{"formula": "Pd6Au5Ag intermetallic", "sg": "P2/m, monoclinic", "case": "(001) slab, 20.6 Å thick film", "xc": "DFT-PBEsol", "surface energy [J/m2]": 1.32}